Computed values

According to PBEsol, the (11-20) surface of Zr3Ta2Ga3C [P63/mcm] has a work function φ of 4.38 eV.
At the RPBE level, the Ni2SiO4 olivine(0 1 0) surface shows a RPBE-calculated hydrogen adsorption energy ΔE_H* of -0.21 eV.
At the r2SCAN level, SnSi2N4 [Fd-3m, #227] shows a ΔEf of -0.63 eV/atom.
At the r2SCAN+rVV10 level, Li3BiMg2O6 [C2/m, #12] shows a volumetric mass density of 5.27 g/cm³, an energy relative to competing phases of -3 meV/atom and a cohesion energy of 4.50 eV/atom.